Calculated properties

| formula | space group | system | functional | result |
|---|---|---|---|---|
| monoclinic Cs2Bi4Se7 | P2_1/m, #11 | - | r2SCAN+rVV10 | heat of formation -0.8 eV/atom |
| orthorhombic Cu2SiSe2S | Cmc2_1, #36 | - | r2SCAN+rVV10, at 300 K with vibrations | equilibrium volume at 300 K (r2SCAN + phonons) 19.45 Å³/atom |
| cubic ScNi4Sn | F-43m, #216 | - | r2SCAN | surface energy of the most stable facet and termination 1.27 J/m^2; work function Φ for the most stable facet and termination 4.61 eV |
| Pt3Ge2 | Cmcm | - | r2SCAN | lowest antisite pair formation energy 1.38 eV |
| cubic LuScRu2 (331) surface | Fm-3m, #225 | - | r2SCAN | surface energy σ 2.1 J/m^2 |
| marcasite-type ruthenium diarsenide (010) surface | Pnnm, #58 | - | r2SCAN | surface energy σ 1.4 J/m^2 |
| double perovskite La2MgGeO6 | - | - | r2SCAN, harmonic | min ω_opt(Γ) (r2SCAN, < 0 if imaginary) 43 cm-1; max. phonon frequency at q = 0 (r2SCAN, without NAC) 725 cm-1; softest cell-doubling zone-boundary phonon in r2SCAN (imaginary frequencies given as negative) 65 cm-1; phonon ω_min (r2SCAN, negative if imaginary, else 0) 0 cm-1; highest frequency in the r²SCAN phonon dispersion 725 cm-1; mean phonon wavenumber at the r²SCAN level 341 cm-1 |
| rhombohedral Na6PdPb2 (10-10) surface | R-3m, #166 | - | r2SCAN | surface energy σ 0.3 J/m^2 |
| Si4Se3 | Pmmn | - | r2SCAN | calculated density 3.33 g/cc; E_coh 4.01 eV/atom; N(E_F) 0.039 per eV per atom |
| Y2Rh12Si7 | P-3 | - | r2SCAN | magnetization M 0.0 μB per atom |
| monoclinic Ba2SiTe4 | P2_1/m, #11 | interstitial H atom (H_i) | the study of a defect (r2SCAN+rVV10, against HSE06's band edges) | ΔE_f of the defect at midgap under optimal growth conditions for its formation 1.64 eV |
| Ge3Te2S | P-3m1 | - | r2SCAN+rVV10 | cell volume per atom 24 Å³/atom |
| monoclinic Bi2In4Se9 | P2_1/m, #11 | - | r2SCAN+rVV10 | cell volume per atom 27 Å³/atom |
| AgSb2F12 | P-1 | - | HSE06 | calculated energy gap 3.1 eV |
| Y5Si4 | P41212 | - | r2SCAN | heat of formation -0.8 eV/atom |
| Pd4Ag3 | R-3m | (10-17) surface | r2SCAN | adsorption energy of intact O2 (r²SCAN) -0.77 eV |
| cubic Zr6PdZn | Pm-3, #200 | - | r2SCAN | calculated energy gap 0.0 eV |
| L21 Co2CrGa (110) surface | - | - | r2SCAN | r²SCAN adsorption energy of H -1.032 eV |
| triclinic Ag2CdZn3Ga2S8 | P1, #1 | - | r2SCAN+rVV10 | magnetization M 0.0 μB per atom |
| orthorhombic Cu2MgSiSe2S2 | Pmn2_1, #31 | - | HSE06 | magnetization M 0.0 μB per atom |
| orthorhombic La2Zn2O5 (100) surface | Pnma, #62 | - | r2SCAN | surface energy σ 0.8 J/m^2 |
| hexagonal CeNiGe (10-12) surface | P6_3/mmc, #194 | - | RPBE | RPBE adsorption energy of H -0.497 eV; adsorption energy of CO calculated with the RPBE functional -1.41 eV; E_ads(H) − E_ads(CO) (RPBE) 0.91 eV |
| Sc6MoO12 | R-3 | - | QSGW with the vertex | vertex-corrected QSGW band gap 4.95 eV; vertex-corrected QSGW direct band gap 5.05 eV |
| monoclinic ditin trioxide (Sn2O3) | P2_1/c, #14 | - | HSE06 | cell volume per atom 15 Å³/atom |